| Compound | System | Functional | Remark | Result |
|---|---|---|---|---|
| N on O's site in amorphous In-Ga-Zn oxide (In:Ga:Zn = 2:1:1) | at an O site originally bonded to Ga at 1.87 Å, In at 2.05 Å, In at 2.14 Å | HSE | a learned potential made the glass; not checked against measurements, and a related check on crystals missed; the RPA puts such levels lower in energy; one site in one model | (−1/+1) thermodynamic transition level below the conduction band edge 0.84 eV |
| clean Ru(0001) | Cl atom (bonded to Hf, and to 2 Ru of the surface; one of 2 alike) of intact adsorbed HfCp2Cl2, surface concentration Γ = 0.99 nm⁻² | r2SCAN on r2SCAN+rVV10 geometries | at best metastable, as a reacted form is lower | net Bader charge of the chlorine atom in the ground state -0.60 e; Bader atomic charge q(Cl) in the core-hole final state, hole charge counted -0.10 e; increase in the adsorbate's Bader electron population with the core hole (an overestimate of the charge transfer) 0.60 |
| unimolecular gas-phase decomposition of Ti(NH₂)₂ to Ti(NH₂) + NH₂ | - | PBE0-D3(BJ)//ωB97X-D3(BJ) | not checked against measurements | 0 K bond dissociation energy 3.93 eV |
| bare Ge(100) p(2×2) surface with tilted dimers | O atom (in C5MoO5; bonded to C; one of 5 alike) of reacted Mo(CO)6 (split into C5MoO5 (on Ge) and CO (on Ge)), surface concentration Γ = 0.78 nm⁻² | PBEsol ΔSCF on r2SCAN+rVV10 geometries | its lab check passed, but had no case like this; other products may be lower; less sure, as electrons probably drifted into a level that the hole pulls down | BE(O 1s) relative to E_vac of the surface prior to adsorption (single-line experimental calibration) 537.77 eV |
| gas-phase reaction Cu(acac)(PF3) → Cu(acac) + PF3 | acac: acetylacetonato | ωB97M(2)//PBE0-D3(BJ) | this method missed its lab check | enthalpy of bond dissociation at 298 K 155.0 kJ/mol |
| HBr/C49-TiSi₂(021) (Si-terminated, a < c < b) | - | detailed balance with unit sticking on rev-vdW-DF2 | this method missed its lab check on binding energies; some starts fell apart, so it may be short-lived | log₁₀ of the desorption rate coefficient in s⁻¹ at 200 °C 11.9; log₁₀ of the desorption rate coefficient in s⁻¹ at 300 °C 12.3; log₁₀ of the desorption rate coefficient in s⁻¹ at 400 °C 12.6 |
| dissociative electron capture by Ga(OAc) in the gas phase to form Ga⁻ and OAc | - | r2SCAN-D4//ωB97X-D3(BJ) | not checked against measurements; an atom's spin-orbit lowering may be too small | thermochemical onset at 0 K 4.00 eV |
| vacancy-compensated La-doped Pca2₁ Hf₀.₇₅Zr₀.₂₅O₂, La on 6.25% of cation sites and vacancies on 1.56% of O sites | zero stress, one Hf₂₃Zr₇La₂O₆₃ special quasirandom structure (SQS) | r²SCAN | not checked against measurements | lattice constant a 5.289 angstrom; cell parameter b 5.066 angstrom; lattice parameter c 5.114 angstrom |